Relaxed structures from a DFT study of these cases:
- an O vacancy with added 2 H near the interface of SiO2 on Si(001) (model 2)
- an O vacancy near the interface of SiO2 on Si(001) (model 2)

They can include metastable forms and reference structures, such as a clean host or a free molecule. Learned potentials proposed many of the starting structures, and made any amorphous part.

A periodic cell (H8O83Si167, charge -2), relaxed in r2SCAN:
258
Lattice="12.1738 0 0 0 12.1738 0 0.0833 -0.0539 29.9199" pbc="T T T"
H 12.105 8.181 0.026
Si 9.066 6.959 0.199
Si 7.033 10.763 0.533
O 7.859 7.96 0.637
Si 4.108 5.259 0.655
Si 0.944 0.423 0.799
O 8.58 5.58 0.892
O 3.856 6.811 1.038
H 3.526 1.259 1.067
Si 10.063 3.03 1.062
Si 11.161 7.765 1.079
O 2.053 11.436 1.119
Si 4.914 1.775 1.2
Si 0.022 4.113 1.211
Si 10.92 11.658 1.233
Si 7.323 8.858 1.933
O 2.991 9.119 1.852
Si 6.146 0.069 2.205
Si 8.736 4.607 2.213
Si 1.142 2.349 2.277
Si 9.921 1.171 2.448
Si 4.74 3.774 2.354
Si 3.545 7.671 2.399
Si 10.996 9.674 2.444
Si 2.517 10.58 2.44
Si 12.06 6.086 2.451
Si 6.743 4.296 3.513
Si 5.593 8.025 3.485
Si 7.934 0.685 3.616
Si 9.033 9.21 3.604
Si 4.35 11.521 3.604
Si 2.962 3.019 3.666
Si 1.802 6.698 3.692
Si 10.265 5.485 3.795
Si 0.638 10.242 3.812
Si 11.642 1.835 3.851
Si 6.124 6.15 4.868
Si 3.679 1.187 4.963
Si 7.306 2.504 4.965
Si 2.396 4.858 5.034
Si 9.651 7.375 5.027
Si 4.939 9.734 4.997
Si 8.495 11.019 4.999
Si 10.962 3.685 5.135
Si 0.046 12.13 5.113
Si 1.22 8.454 5.159
Si 5.487 1.86 6.338
Si 4.291 5.508 6.292
Si 1.887 0.595 6.403
Si 9.105 3.064 6.409
Si 7.859 6.729 6.379
Si 11.503 7.912 6.433
Si 3.103 9.123 6.391
Si 6.704 10.389 6.387
Si 10.334 11.57 6.396
Si 0.611 4.297 6.466
Si 6.093 0.04 7.729
Si 4.878 3.692 7.709
Si 3.674 7.292 7.733
Si 9.737 1.233 7.75
Si 1.246 2.429 7.755
Si 8.5 4.903 7.753
Si 12.146 6.115 7.808
Si 7.282 8.559 7.751
Si 10.94 9.758 7.77
Si 2.47 10.95 7.755
Si 7.917 0.62 9.098
Si 11.58 1.823 9.109
Si 3.062 3.078 9.102
Si 6.683 4.282 9.117
Si 10.319 5.491 9.144
Si 1.833 6.747 9.116
Si 5.462 7.942 9.113
Si 9.109 9.155 9.114
Si 0.616 10.37 9.105
Si 4.276 11.608 9.101
Si 12.196 0.005 10.497
Si 3.66 1.247 10.476
Si 7.288 2.425 10.458
Si 10.946 3.644 10.471
Si 2.437 4.908 10.455
Si 6.085 6.128 10.471
Si 9.723 7.348 10.48
Si 1.211 8.569 10.499
Si 4.847 9.783 10.454
Si 8.531 10.993 10.475
Si 9.118 2.999 11.813
Si 0.599 4.305 11.808
Si 4.258 5.515 11.824
Si 7.908 6.756 11.842
Si 6.671 10.412 11.784
Si 1.851 0.621 11.866
Si 5.474 1.836 11.856
Si 11.534 7.974 11.853
Si 3.03 9.213 11.854
Si 10.37 11.564 11.86
Si 8.505 4.853 13.102
Si 6.037 -0.018 13.228
Si 9.744 1.195 13.223
Si 1.255 2.493 13.15
Si 4.892 3.697 13.192
Si 12.095 6.12 13.158
Si 3.637 7.356 13.152
Si 7.299 8.649 13.155
Si 10.973 9.768 13.294
Si 2.436 10.997 13.31
Si 1.757 6.788 14.44
Si 11.613 1.904 14.501
Si 3.076 3.088 14.535
Si 6.732 4.309 14.534
Si 10.245 5.479 14.509
Si 5.487 7.987 14.475
Si 7.879 0.549 14.555
Si 9.076 9.243 14.605
Si 0.606 10.417 14.717
Si 4.281 11.534 14.718
Si 7.421 2.457 15.805
Si 2.495 5.013 15.756
Si 6.306 6.251 15.8
Si 9.29 7.233 15.771
Si 10.988 3.699 15.903
Si 12.18 0.183 15.99
Si 3.702 1.298 15.96
Si 1.163 8.484 15.993
Si 4.859 9.6 16.084
Si 8.486 11.021 16.109
O 7.801 6.763 16.432
H 11.86 6.082 16.554
Si 11.372 7.435 16.901
Si 4.208 6.061 17.031
Si 10.115 0.282 17.198
Si 5.62 2.008 17.176
Si 9.345 2.587 17.171
Si 0.721 4.326 17.155
Si 3.226 8.265 17.29
Si 1.893 0.706 17.353
Si 6.747 9.997 17.499
O 5.461 3.411 18
H 2.286 11.632 18.062
O 6.041 0.915 18.31
H 0.489 5.254 18.308
Si 1.651 2.736 18.532
O 11.298 7.496 18.551
O 9.05 3.283 18.657
Si 4.345 4.384 18.657
O 10.454 9.973 18.796
O 3.037 8.565 18.91
O 3.068 3.435 18.992
Si 6.026 11.629 18.989
Si 10.64 11.523 19.25
Si 7.28 8.44 19.315
O 6.343 7.093 19.436
Si 10.396 8.495 19.436
O 8.856 8.004 19.452
O 4.537 11.379 19.603
O 12.166 11.753 19.801
O 0.75 2.743 19.894
O 4.927 4.924 20.074
Si 8.989 3.089 20.257
O 7.047 11.644 20.255
Si 3.022 8.327 20.508
H 6.952 9.196 20.547
O 9.672 11.834 20.526
O 8.097 1.804 20.635
Si 5.467 6.35 20.598
O 10.473 2.814 20.821
O 2.379 0.029 20.855
O 11.094 8.615 20.884
Si 8.237 0.24 21.009
O 8.342 4.371 21.016
O 4.183 7.279 20.969
O 1.548 7.858 20.987
Si 3.707 11.27 20.976
Si 12.022 2.667 21.211
O 3.306 9.733 21.243
Si 0.794 12.073 21.176
Si 0.093 7.855 21.696
O 11.771 6.318 21.764
O 0.18 1.225 21.873
O 6.415 5.973 21.871
O 0.657 10.866 22.218
O 4.63 11.729 22.216
O 0.167 3.796 22.308
Si 7.391 4.738 22.286
H 8.12 0.042 22.456
O 6.578 3.398 22.722
Si 12.046 5.246 22.929
O 0.109 8.565 23.167
Si 12.233 10.15 23.52
O 8.262 5.18 23.587
O 1.178 5.768 23.704
Si 4.627 0.006 23.76
O 4.968 1.578 23.774
O 10.73 10.716 23.755
O 10.836 5.284 23.984
Si 6.135 2.635 24.081
O 3.159 11.889 24.379
Si 9.458 4.765 24.605
O 5.734 11.405 24.628
O 9.599 3.152 24.71
O 7.369 1.839 24.782
O 0.986 10.462 24.819
O 8.227 10.626 24.75
O 5.612 6.361 24.926
O 6.336 8.882 24.931
O 3.264 5.188 24.992
Si 9.752 11.074 24.996
O 5.541 3.748 25.081
O 9.697 0.517 25.197
Si 1.682 5.393 25.178
Si 6.75 10.389 25.342
Si 8.867 1.895 25.415
Si 4.772 5.094 25.484
Si 2.398 10.957 25.453
O 0.995 3.974 25.598
Si 6.066 7.6 25.86
O 3.328 9.693 25.85
O 9.235 5.438 26.064
O 1.321 6.622 26.175
O 10.332 10.157 26.19
O 2.932 2.462 26.568
O 7.407 7.233 26.679
O 0.47 1.553 26.791
Si 1.391 2.911 26.767
O 2.153 11.744 26.838
O 4.883 7.914 26.917
O 8.785 2.216 26.99
O 6.701 10.533 26.968
O 4.755 5.173 27.097
H 3.638 2.66 27.194
Si 8.302 6.018 27.261
Si 3.753 9.004 27.266
O 12.041 8.503 27.464
Si 0.918 0.226 27.646
Si 1.115 7.432 27.57
Si 11.14 9.869 27.551
O 7.32 4.814 27.743
O 12.016 11.209 27.812
O 2.448 8.301 27.909
O 5.439 2.929 28.062
O 1.134 3.695 28.136
Si 5.784 4.518 28.146
O 5.531 0.308 28.224
O 4.433 10.076 28.28
Si 5.859 10.88 28.348
O 9.284 0.148 28.466
Si 8.892 1.72 28.514
O 9.164 6.603 28.5
O 0.93 6.281 28.704
O 10.011 9.79 28.73
Si 5.875 1.682 29.028
O 1.293 0.736 29.135
O 7.471 1.843 29.265
Si 1.315 4.792 29.295
O 9.902 2.651 29.359
O 5.498 5.148 29.593
Si 9.4 11.096 29.57
O 2.896 4.735 29.707

A periodic cell (H8O83Si167, charge -2), relaxed in r2SCAN:
258
Lattice="12.1738 0 0 0 12.1738 0 0.0833 -0.0539 29.9199" pbc="T T T"
H 12.118 8.189 0.04
Si 9.072 6.956 0.191
Si 7.04 10.758 0.531
O 7.855 7.942 0.639
Si 4.105 5.248 0.656
Si 0.941 0.422 0.807
O 8.605 5.58 0.904
O 3.843 6.799 1.035
H 3.532 1.24 1.087
Si 10.062 3.018 1.078
Si 11.165 7.765 1.08
O 2.047 11.43 1.123
Si 4.917 1.766 1.207
Si 0.025 4.105 1.215
Si 10.916 11.655 1.247
Si 7.32 8.848 1.925
O 2.982 9.108 1.859
Si 6.148 0.06 2.204
Si 8.735 4.602 2.218
Si 1.135 2.343 2.292
Si 4.738 3.764 2.36
Si 3.535 7.657 2.396
Si 2.513 10.571 2.439
Si 9.919 1.16 2.466
Si 12.054 6.079 2.454
Si 10.992 9.666 2.453
Si 6.74 4.285 3.523
Si 5.584 8.007 3.483
Si 7.929 0.674 3.626
Si 9.03 9.201 3.608
Si 4.349 11.504 3.603
Si 2.958 3.015 3.674
Si 1.794 6.689 3.694
Si 10.269 5.472 3.809
Si 0.636 10.235 3.816
Si 11.643 1.824 3.865
Si 6.127 6.141 4.882
Si 3.676 1.172 4.968
Si 7.306 2.49 4.981
Si 2.389 4.852 5.041
Si 9.634 7.363 5.035
Si 4.934 9.719 4.998
Si 8.488 11.006 5.008
Si 10.966 3.668 5.148
Si 0.045 12.118 5.121
Si 1.216 8.442 5.158
Si 5.484 1.843 6.343
Si 4.289 5.495 6.295
Si 1.89 0.576 6.413
Si 9.106 3.049 6.419
Si 7.852 6.719 6.396
Si 11.495 7.904 6.426
Si 3.098 9.105 6.391
Si 6.697 10.369 6.39
Si 10.329 11.557 6.399
Si 0.612 4.286 6.475
Si 6.091 0.019 7.727
Si 4.877 3.677 7.705
Si 3.674 7.286 7.736
Si 9.733 1.212 7.762
Si 1.245 2.417 7.764
Si 8.494 4.889 7.758
Si 12.135 6.105 7.809
Si 7.276 8.548 7.763
Si 10.929 9.745 7.777
Si 2.477 10.928 7.768
Si 7.91 0.594 9.105
Si 11.58 1.807 9.12
Si 3.061 3.066 9.107
Si 6.678 4.266 9.117
Si 10.311 5.482 9.15
Si 1.825 6.736 9.111
Si 5.459 7.932 9.123
Si 9.103 9.138 9.127
Si 0.612 10.349 9.112
Si 4.286 11.582 9.111
Si 12.194 -0.013 10.507
Si 3.656 1.223 10.468
Si 7.275 2.403 10.454
Si 10.94 3.63 10.472
Si 2.421 4.898 10.452
Si 6.088 6.114 10.469
Si 9.72 7.335 10.493
Si 1.21 8.549 10.505
Si 4.869 9.77 10.487
Si 8.531 10.968 10.498
Si 5.463 1.802 11.849
Si 9.098 2.985 11.801
Si 0.581 4.316 11.812
Si 4.252 5.515 11.803
Si 7.899 6.735 11.843
Si 6.701 10.368 11.845
Si 1.859 0.6 11.867
Si 11.534 7.949 11.865
Si 3.033 9.211 11.853
Si 10.376 11.527 11.882
Si 1.234 2.483 13.125
Si 4.859 3.669 13.145
Si 8.492 4.835 13.087
Si 3.632 7.356 13.138
Si 9.717 1.176 13.204
Si 12.064 6.103 13.201
Si 7.372 8.599 13.222
Si 6.032 12.141 13.25
Si 11.009 9.745 13.327
Si 2.423 10.973 13.336
Si 1.74 6.859 14.428
Si 11.591 1.873 14.457
Si 3.043 3.102 14.504
Si 6.7 4.254 14.471
Si 10.164 5.524 14.531
Si 5.493 7.972 14.467
Si 7.874 0.525 14.577
Si 9.187 9.136 14.699
Si 4.269 11.515 14.738
Si 0.653 10.319 14.784
Si 2.454 5.058 15.686
Si 6.258 6.169 15.746
Si 7.392 2.451 15.818
Si 10.947 3.682 15.8
Si 12.174 0.166 15.944
Si 3.659 1.32 15.929
Si 9.291 7.223 16.149
Si 1.055 8.355 16.117
Si 4.881 9.574 16.105
Si 8.523 10.978 16.104
O 7.735 6.553 16.385
Si 0.517 4.724 17.001
Si 4.168 6.083 16.977
Si 10.13 0.261 17.169
Si 5.56 2.009 17.17
Si 9.35 2.56 17.154
Si 3.186 8.284 17.235
Si 1.764 1.026 17.29
H 9.088 8.172 17.344
Si 11.088 6.409 17.543
Si 6.791 9.969 17.501
O 5.289 3.362 18.033
H 10.154 5.366 18.133
O 6.026 0.9 18.266
H 2.136 12.134 18.256
Si 1.41 3.134 18.434
Si 4.253 4.456 18.63
O 9.06 3.167 18.678
O 11.271 7.417 18.849
O 10.498 9.979 18.801
O 3.054 8.571 18.876
Si 6.027 11.614 18.949
O 2.86 3.688 18.975
Si 10.66 11.532 19.239
O 6.4 7.071 19.449
Si 7.256 8.481 19.397
Si 10.391 8.555 19.554
O 4.541 11.379 19.581
O 0.502 2.94 19.771
O 8.824 8.187 19.781
O 12.169 11.795 19.825
O 4.887 4.958 20.041
O 7.047 11.629 20.216
Si 8.927 3.061 20.278
Si 3.026 8.349 20.47
O 9.669 11.88 20.491
Si 5.462 6.364 20.579
H 6.708 9.219 20.56
O 8.019 1.796 20.684
O 2.408 0.075 20.842
O 4.199 7.321 20.948
Si 8.219 0.224 20.994
O 10.364 2.814 20.966
O 8.257 4.374 20.967
O 1.563 7.866 20.977
O 11.15 8.811 20.972
Si 3.711 11.284 20.952
Si 0.823 -0.016 21.167
Si 11.951 2.768 21.182
O 3.278 9.759 21.216
Si 0.126 7.957 21.713
O 0.263 1.359 21.808
O 11.725 6.449 21.817
O 6.364 5.968 21.886
O 4.633 11.719 22.211
O 0.143 3.908 22.255
Si 7.357 4.744 22.266
O 0.685 11.02 22.287
H 8.112 -0.027 22.435
O 6.558 3.406 22.736
Si 12.022 5.332 22.924
O 0.227 8.654 23.193
Si 0.092 10.23 23.54
O 8.261 5.177 23.555
Si 4.634 0.001 23.749
O 1.166 5.807 23.716
O 4.971 1.572 23.777
O 10.738 10.735 23.772
O 10.83 5.314 24.004
Si 6.126 2.637 24.086
O 3.176 11.9 24.399
Si 9.445 4.778 24.586
O 5.742 11.403 24.627
O 9.596 3.166 24.72
O 7.363 1.851 24.799
O 8.235 10.62 24.771
O 5.616 6.351 24.944
O 6.334 8.879 24.944
O 0.971 10.541 24.878
O 3.254 5.196 25
Si 9.756 11.086 25.004
O 5.523 3.737 25.099
O 9.689 0.528 25.215
Si 1.67 5.402 25.175
Si 6.753 10.387 25.341
Si 8.863 1.909 25.417
Si 4.761 5.089 25.489
Si 2.407 10.991 25.48
O 0.986 3.979 25.593
Si 6.056 7.599 25.869
O 3.316 9.708 25.875
O 9.202 5.448 26.05
O 1.317 6.614 26.2
O 10.337 10.18 26.211
O 2.926 2.477 26.566
O 7.387 7.241 26.712
O 0.469 1.556 26.801
Si 1.384 2.919 26.759
O 4.865 7.91 26.919
O 2.189 11.775 26.878
O 8.784 2.228 27
O 6.696 10.532 26.974
O 4.742 5.168 27.107
H 3.632 2.666 27.194
Si 8.289 6.018 27.257
Si 3.744 9.004 27.276
O 12.04 8.501 27.482
Si 1.114 7.431 27.584
Si 11.153 9.877 27.558
Si 0.929 0.237 27.66
O 7.316 4.811 27.755
O 12.041 11.206 27.838
O 2.443 8.302 27.931
O 5.437 2.922 28.072
O 1.123 3.702 28.133
Si 5.779 4.514 28.146
O 5.522 0.299 28.244
O 4.435 10.061 28.304
Si 5.854 10.871 28.348
O 9.3 0.157 28.477
Si 8.89 1.725 28.516
O 9.165 6.591 28.5
O 0.933 6.284 28.731
O 10.025 9.794 28.744
Si 5.873 1.677 29.032
O 1.286 0.757 29.154
O 7.469 1.826 29.275
Si 1.313 4.787 29.295
O 9.886 2.659 29.38
O 5.495 5.136 29.601
Si 9.408 11.1 29.571
O 2.892 4.708 29.723

A periodic cell (H8O83Si167, charge +2), relaxed in r2SCAN:
258
Lattice="12.1738 0 0 0 12.1738 0 0.0833 -0.0539 29.9199" pbc="T T T"
H 12.121 8.184 0.053
Si 9.059 6.955 0.204
Si 7.035 10.754 0.541
Si 4.097 5.244 0.655
O 7.844 7.945 0.651
Si 0.929 0.416 0.806
O 8.586 5.588 0.933
O 3.846 6.795 1.044
H 3.515 1.23 1.119
Si 10.052 3.014 1.079
Si 11.155 7.76 1.08
O 2.036 11.426 1.13
Si 4.9 1.759 1.207
Si 0.014 4.097 1.208
Si 10.907 11.652 1.252
Si 7.308 8.847 1.928
O 2.972 9.1 1.875
Si 6.14 0.059 2.202
Si 8.721 4.593 2.222
Si 1.123 2.338 2.288
Si 4.727 3.759 2.358
Si 12.041 6.069 2.45
Si 3.526 7.649 2.396
Si 2.503 10.566 2.437
Si 9.909 1.156 2.47
Si 10.982 9.659 2.452
Si 6.725 4.274 3.522
Si 5.574 8.001 3.488
Si 7.918 0.668 3.622
Si 9.021 9.192 3.608
Si 4.343 11.499 3.596
Si 2.946 3.008 3.664
Si 1.78 6.678 3.688
Si 10.261 5.461 3.809
Si 0.623 10.226 3.811
Si 11.635 1.817 3.861
Si 6.114 6.129 4.88
Si 3.662 1.164 4.955
Si 7.295 2.482 4.976
Si 2.378 4.841 5.033
Si 9.624 7.354 5.029
Si 4.922 9.714 4.994
Si 8.476 10.999 4.999
Si 10.959 3.658 5.143
Si 1.204 8.432 5.149
Si 0.032 12.109 5.11
Si 5.47 1.83 6.328
Si 4.274 5.483 6.289
Si 1.877 0.568 6.395
Si 9.097 3.039 6.408
Si 7.84 6.71 6.388
Si 11.483 7.893 6.414
Si 3.084 9.099 6.379
Si 6.686 10.363 6.381
Si 10.317 11.546 6.383
Si 0.603 4.275 6.467
Si 6.074 0.013 7.715
Si 9.721 1.198 7.744
Si 1.232 2.4 7.748
Si 4.859 3.658 7.691
Si 8.483 4.878 7.743
Si 3.66 7.279 7.719
Si 7.262 8.541 7.749
Si 2.461 10.923 7.749
Si 12.126 6.094 7.796
Si 10.916 9.736 7.759
Si 7.9 0.583 9.086
Si 11.567 1.787 9.098
Si 3.045 3.039 9.093
Si 6.667 4.244 9.092
Si 10.302 5.467 9.132
Si 1.815 6.724 9.094
Si 5.442 7.928 9.104
Si 9.09 9.133 9.108
Si 0.597 10.346 9.088
Si 4.266 11.58 9.094
Si 7.258 2.383 10.436
Si 10.927 3.607 10.444
Si 2.422 4.882 10.424
Si 6.067 6.096 10.427
Si 3.635 1.202 10.473
Si 9.708 7.325 10.462
Si 1.204 8.55 10.472
Si 4.844 9.769 10.463
Si 8.512 10.959 10.481
Si 12.178 12.145 10.492
Si 5.452 1.791 11.84
Si 9.091 2.948 11.774
Si 0.586 4.27 11.762
Si 4.254 5.483 11.78
Si 7.881 6.711 11.791
Si 11.527 7.956 11.824
Si 3.013 9.207 11.833
Si 6.669 10.386 11.817
Si 1.828 0.579 11.869
Si 10.351 11.531 11.864
Si 8.446 4.803 13.034
Si 1.234 2.473 13.121
Si 4.867 3.655 13.144
Si 12.111 6.098 13.104
Si 3.65 7.344 13.08
Si 7.279 8.566 13.145
Si 9.713 1.166 13.216
Si 10.976 9.739 13.3
Si 2.405 10.95 13.339
Si 5.997 12.134 13.252
Si 10.237 5.387 14.376
Si 1.798 6.75 14.355
Si 11.59 1.887 14.462
Si 3.061 3.058 14.492
Si 6.71 4.235 14.493
Si 5.458 7.946 14.463
Si 7.842 0.566 14.577
Si 9.083 9.152 14.599
Si 0.575 10.365 14.782
Si 4.235 11.512 14.75
Si 9.181 7.045 15.623
Si 2.513 5.002 15.686
Si 6.231 6.157 15.747
Si 10.979 3.708 15.827
Si 7.404 2.461 15.885
Si 0.05 0.228 15.983
Si 3.68 1.316 15.953
Si 1.249 8.376 15.976
Si 8.187 10.841 15.978
Si 4.834 9.555 16.08
O 7.762 6.634 16.351
H 10.397 7.104 16.718
H 9.363 11.503 16.925
Si 0.567 4.731 17.006
Si 4.199 6.015 17.032
Si 5.566 1.982 17.221
Si 9.361 2.706 17.236
Si 1.801 1.087 17.341
Si 11.996 6.997 17.262
Si 3.258 8.215 17.324
Si 10.378 0.523 17.41
Si 6.678 9.883 17.569
O 5.258 3.28 18.145
O 6.067 0.804 18.213
H 2.099 0.041 18.351
Si 1.411 3.172 18.535
O 9.139 3.429 18.699
Si 4.274 4.423 18.728
O 11.551 7.537 18.716
O 10.485 10.009 18.784
O 3.021 8.533 18.914
Si 6.004 11.584 19.017
O 2.84 3.739 19.074
O 9.002 7.913 19.275
Si 7.419 8.359 19.346
Si 10.7 11.513 19.389
O 6.415 7.084 19.521
Si 10.494 8.531 19.455
O 4.517 11.393 19.619
O 0.442 2.928 19.794
O 12.208 11.702 19.935
O 4.923 4.967 20.094
O 7.049 11.604 20.248
Si 8.93 3.126 20.292
O 8.031 1.797 20.432
Si 3.004 8.342 20.537
H 7.265 9.18 20.561
O 9.644 11.835 20.566
Si 5.474 6.372 20.669
O 2.422 0.092 20.905
O 11.097 8.723 20.927
Si 8.197 0.285 20.99
O 10.337 2.772 20.988
O 8.247 4.386 21.029
O 4.193 7.322 20.973
O 1.527 7.877 20.994
Si 3.718 11.293 21.026
Si 11.923 2.751 21.244
O 3.272 9.761 21.231
Si 0.855 -0.039 21.28
O 0.244 1.341 21.84
O 11.715 6.41 21.81
Si 0.088 7.925 21.752
O 6.372 5.976 21.953
O 0.13 3.899 22.278
O 4.665 11.698 22.254
H 8.063 0.205 22.443
Si 7.345 4.728 22.352
O 0.729 10.993 22.377
O 6.55 3.37 22.742
Si 12.009 5.322 22.964
O 0.147 8.642 23.201
O 8.241 5.159 23.624
Si 0.076 10.211 23.619
O 1.151 5.822 23.725
Si 4.628 -0.013 23.808
O 4.948 1.561 23.8
O 10.734 10.748 23.796
O 10.802 5.309 24.009
Si 6.109 2.62 24.119
O 3.154 11.855 24.4
Si 9.444 4.756 24.644
O 9.597 3.144 24.737
O 5.737 11.404 24.681
O 7.357 1.837 24.805
O 8.224 10.616 24.773
O 0.972 10.473 24.94
O 3.247 5.194 24.985
O 5.603 6.35 24.954
O 6.323 8.873 24.957
Si 9.741 11.078 25.039
O 5.521 3.744 25.101
O 9.678 0.518 25.245
Si 1.669 5.405 25.19
Si 8.851 1.897 25.446
Si 6.752 10.372 25.375
Si 4.746 5.089 25.502
Si 2.412 10.961 25.523
O 0.969 3.983 25.586
Si 6.057 7.59 25.886
O 3.334 9.693 25.912
O 9.226 5.422 26.099
O 1.321 6.617 26.208
O 10.327 10.156 26.224
O 2.922 2.493 26.516
Si 1.379 2.914 26.745
O 7.405 7.231 26.7
O 0.464 1.552 26.797
O 2.188 11.775 26.898
O 8.753 2.226 27.02
O 4.882 7.894 26.954
O 6.708 10.51 27.006
O 4.72 5.155 27.117
H 3.615 2.612 27.175
Si 8.285 6.01 27.279
Si 3.754 8.979 27.314
O 12.043 8.497 27.5
Si 1.114 7.425 27.6
Si 11.152 9.867 27.574
Si 0.916 0.237 27.664
O 7.301 4.809 27.762
O 12.028 11.207 27.841
O 2.448 8.282 27.959
O 5.433 2.909 28.072
O 1.137 3.69 28.127
Si 5.766 4.503 28.149
O 5.517 0.284 28.255
O 4.439 10.042 28.341
Si 5.85 10.859 28.367
O 9.285 0.148 28.486
Si 8.87 1.715 28.533
O 9.155 6.586 28.522
O 0.919 6.273 28.739
O 10.025 9.785 28.763
Si 5.864 1.667 29.032
O 1.268 0.761 29.161
O 7.456 1.811 29.306
Si 1.307 4.777 29.286
O 9.874 2.647 29.392
O 5.487 5.118 29.609
Si 9.4 11.092 29.574
O 2.875 4.7 29.748
